1. ZrNiSi2 (Pmn21), +0.5% biaxial strain in the (001) plane: DFT-PBEsol calculated energy band gap 0.00 eV
2. Ga4P2SbAs (Cm): PW91 (remark: doubtful: the gap is so narrow that the bands may be crossed or inverted) calculated energy band gap 0.13 eV